{"compound": "uncovered GaAs (110) crystal face", "system": "etch step *GaCl2 + Cl2(g) → *GaCl2-Cl + Cl (on 1 As), where Cl is shared with Ga (Cl2 splitting its Cl-Cl bond; once the site has reacted with 2 Cl2), in-plane cell area of 1.35 nm²", "method": "r2SCAN+rVV10", "length of the newly formed Ga–Cl bond in the product [Å]": 2.35}